First-principles data

When an O atom (bonded to 2 Ga and 1 Zn; 3.52 Å from the defect) at interstitial H (charge -1; as a hydroxyl; nearest metals Zn at 2.5 Å, Zn at 2.5 Å, Zn at 2.8 Å, Zn at 2.9 Å and Ga at 3.0 Å) in amorphous oxide of Ga and Zn in the atomic ratio 1:5 is calculated with DFT (r2SCAN) (remark: such values missed their lab check; a learned potential made the glass; metals trap two of the electrons, and in HSE06 such forms are almost never as stable as charge +1; includes a lasting rearrangement of the glass), the ¹⁷O quadrupole coupling C_Q (eQV_zz/h) is 5.12 MHz and the asymmetry η_Q of the quadrupole coupling tensor is 0.23. We ran HSE06 on r2SCAN geometries on an O atom (bonded to 2 In and 1 Ga at 1.85 to 2.14 Å) in amorphous oxide of In and Ga in the atomic ratio 3:1 (pristine, quenched model 5) (remark: such values missed their lab check; a learned potential made the glass) and found that its ¹⁷O quadrupole coupling C_Q (eQV_zz/h) is 5.73 MHz. When an O atom (bonded to 2 Ga and 2 Zn; 3.74 Å from the defect) at interstitial H (charge -1; as a hydroxyl; nearest metals Ga at 2.3 Å, Zn at 2.4 Å, In at 3.0 Å, Ga at 3.1 Å and In at 3.1 Å) in amorphous In-Ga-Zn oxide (In:Ga:Zn = 1:1:2) is calculated with DFT (r2SCAN) (remark: such values missed their lab check; a learned potential made the glass; it may ionize in a larger cell; metals trap two of the electrons, and in HSE06 such forms are almost never as stable as charge +1), the ¹⁷O quadrupole coupling C_Q (eQV_zz/h) is 3.17 MHz and the asymmetry η_Q of the quadrupole coupling tensor is 0.80. When an O atom (bonded to 1 Ga and 3 Zn; 3.65 Å from the defect) at interstitial H (charge -1; as H on metal; nearest metals Ga at 1.6 Å, In at 2.1 Å, Zn at 2.9 Å, Zn at 3.4 Å and Zn at 3.4 Å) in a-In–Ga–Zn–O with cation ratio In:Ga:Zn = 1:2:1 is calculated with DFT (r2SCAN) (remark: such values missed their lab check; a learned potential made the glass; usually not the lowest form at this charge; includes a lasting rearrangement of the glass), the ¹⁷O quadrupole coupling C_Q (eQV_zz/h) is 4.83 MHz and the asymmetry η_Q of the quadrupole coupling tensor is 0.56. We ran DFT (r2SCAN) on an O atom (bonded to 2 In and 1 Ga; 3.98 Å from the defect) at an O vacancy (charge +2; the missing O was bonded to 2 In and 1 Ga; nearest metals In at 2.0 Å, In at 2.1 Å, Ga at 2.4 Å, In at 2.9 Å and Ga at 3.4 Å) in amorphous oxide of In and Ga in the atomic ratio 2:1 (remark: such values missed their lab check; a learned potential made the glass; includes a lasting rearrangement of the glass) and found that its ¹⁷O quadrupole coupling C_Q (eQV_zz/h) is 6.08 MHz and its asymmetry η_Q of the quadrupole coupling tensor is 0.32. We ran DFT (r2SCAN) on an O atom (bonded to 1 In and 2 Ga; to 2 In and 2 Ga without the defect; 2.77 Å from the defect) at interstitial H (charge -1; as a hydroxyl; nearest metals Ga at 2.3 Å, Ga at 2.3 Å, Ga at 2.7 Å, In at 2.8 Å and In at 2.9 Å) in a-In–Ga–Zn–O with cation ratio In:Ga:Zn = 2:3:1 (remark: such values missed their lab check; a learned potential made the glass; metals trap two of the electrons, and in HSE06 such forms are almost never as stable as charge +1) and found that its ¹⁷O quadrupole coupling C_Q (eQV_zz/h) is 4.44 MHz and its asymmetry η_Q of the quadrupole coupling tensor is 0.33. We ran DFT (r2SCAN) on an O atom (bonded to 2 In, 1 Ga and 1 Zn; to 3 In and 1 Ga without the defect; 2.61 Å from the defect) at an O vacancy with one H 6.8 Å away (charge +1; as H on metal; the missing O was bonded to 2 In, 1 Ga and 1 Zn; the metals nearest to the vacant site are Zn at 1.9 Å, In at 1.9 Å, Ga at 2.3 Å, In at 2.5 Å and In at 3.4 Å) in a-In–Ga–Zn–O with cation ratio In:Ga:Zn = 3:2:1 (remark: such values missed their lab check; a learned potential made the glass; includes a lasting rearrangement of the glass; the sign means little, as η is near 1) and found that its ¹⁷O quadrupole coupling C_Q (eQV_zz/h) is -3.28 MHz and its asymmetry η_Q of the quadrupole coupling tensor is 1. We ran HSE06 on r2SCAN geometries on an O atom (bonded to 2 Ga and 2 Zn; 3.10 Å from the defect) at an O vacancy holding two H (charge +2; as one H on metal and a hydroxyl; the missing O was bonded to 2 Ga and 1 Zn; nearest metals Ga at 1.7 Å, Ga at 1.9 Å, Zn at 2.3 Å, Zn at 2.7 Å and Ga at 3.4 Å) in amorphous oxide of Ga and Zn in the atomic ratio 1:1 (remark: such values missed their lab check; a learned potential made the glass; the sign means little, as η is near 1) and found that its ¹⁷O quadrupole coupling C_Q (eQV_zz/h) is -2.88 MHz. We ran HSE06 on r2SCAN geometries on an O atom (bonded to 3 In and 1 Ga; 3.10 Å from the defect) at an O vacancy (charge +2; the missing O was bonded to 2 Ga; nearest metals Ga at 2.2 Å, Ga at 2.7 Å, Ga at 2.9 Å, In at 3.4 Å and In at 3.5 Å) in amorphous In-Ga oxide (In:Ga = 1:2) (remark: such values missed their lab check; a learned potential made the glass) and found that its ¹⁷O quadrupole coupling C_Q (eQV_zz/h) is -1.95 MHz. When an O atom (bonded to 2 In, 1 Ga and 1 Zn; 3.51 Å from the defect) at interstitial H (charge -1; as a hydroxyl; nearest metals Ga at 2.4 Å, In at 2.6 Å, In at 2.7 Å, In at 2.7 Å and In at 3.2 Å) in a-In–Ga–Zn–O with cation ratio In:Ga:Zn = 10:1:1 is calculated with DFT (r2SCAN) (remark: such values missed their lab check; a learned potential made the glass; metals trap two of the electrons, and in HSE06 such forms are almost never as stable as charge +1; includes a lasting rearrangement of the glass), the ¹⁷O quadrupole coupling C_Q (eQV_zz/h) is 2.41 MHz and the asymmetry η_Q of the quadrupole coupling tensor is 0.68. When an O atom (bonded to 2 Ga and 1 Zn; to 2 Ga and 2 Zn without the defect; 3.10 Å from the defect) at an O vacancy (charge +2; the missing O was bonded to 2 Ga and 1 Zn; nearest metals Ga at 2.0 Å, Ga at 2.1 Å, Zn at 2.5 Å, Ga at 3.6 Å and Zn at 3.7 Å) in amorphous oxide of Ga and Zn in the atomic ratio 5:1 is calculated with LAK on r2SCAN geometries (remark: such values missed their lab check; a learned potential made the glass), the ¹⁷O quadrupole coupling C_Q (eQV_zz/h) is 4.10 MHz. When an O atom (bonded to 1 In and 2 Zn; 2.72 Å from the defect) at interstitial H (charge +1; as a hydroxyl; nearest metals Zn at 2.4 Å, Ga at 2.4 Å, Zn at 2.6 Å, In at 2.7 Å and Ga at 3.3 Å) in amorphous In-Ga-Zn oxide (In:Ga:Zn = 1:1:4) is calculated with LAK on r2SCAN geometries (remark: such values missed their lab check; a learned potential made the glass; includes a lasting rearrangement of the glass), the ¹⁷O quadrupole coupling C_Q (eQV_zz/h) is 3.40 MHz. When an O atom (bonded to 3 In; 2.35 Å from the defect) at interstitial H (charge +1; as a hydroxyl; nearest metals Zn at 2.3 Å, In at 2.4 Å, In at 2.4 Å, In at 2.6 Å and In at 3.7 Å) in amorphous oxide of In and Zn in the atomic ratio 5:1 is calculated with DFT (r2SCAN) (remark: such values missed their lab check; a learned potential made the glass), the ¹⁷O quadrupole coupling C_Q (eQV_zz/h) is 4.47 MHz and the asymmetry η_Q of the quadrupole coupling tensor is 0.37. When an O atom (bonded to 1 In, 1 Ga and 2 Zn; 2.64 Å from the defect) at an O vacancy holding one H (charge -1; as H on metal; the missing O was bonded to 2 In, 1 Ga and 1 Zn; nearest metals In at 1.7 Å, Ga at 2.0 Å, In at 2.4 Å, Zn at 2.7 Å and Zn at 3.4 Å) in amorphous InGaZnO4 of low density (4.75 g/cm³) is calculated with DFT (r2SCAN) (remark: such values missed their lab check; a learned potential made the glass; it may ionize in a larger cell; metals trap two of the electrons, and in HSE06 such forms are almost never as stable as charge +1), the ¹⁷O quadrupole coupling C_Q (eQV_zz/h) is -2.79 MHz and the asymmetry η_Q of the quadrupole coupling tensor is 0.56. When an O atom (bonded to 2 In and 1 Zn at 1.99 to 2.09 Å) in amorphous In-Zn oxide (In:Zn = 2:1) (defect-free, quenched sample 7) is calculated with HSE06 on r2SCAN geometries (remark: such values missed their lab check; a learned potential made the glass), the ¹⁷O quadrupole coupling C_Q (eQV_zz/h) is -3.10 MHz. We ran HSE06 on r2SCAN geometries on an O atom (bonded to 1 In and 2 Ga; 3.64 Å from the defect) at interstitial H (charge +1; as a hydroxyl; nearest metals Ga at 2.3 Å, Ga at 2.4 Å, Zn at 2.5 Å, Zn at 2.9 Å and Ga at 3.1 Å) in a-In–Ga–Zn–O with cation ratio In:Ga:Zn = 1:3:2 (remark: such values missed their lab check; a learned potential made the glass; includes a lasting rearrangement of the glass) and found that its ¹⁷O quadrupole coupling C_Q (eQV_zz/h) is 3.04 MHz.